Calculated properties

| crystal | system | method | E<sub>vac</sub>(with adsorbate) − E<sub>vac</sub>(without adsorbate) [eV] |
|---|---|---|---|
| clean (-111) face of HfO<sub>2</sub> in the monoclinic phase | intact adsorbed HNMe2, at a coverage of 0.76/nm² | r2SCAN on r2SCAN+rVV10 geometries | -0.66 |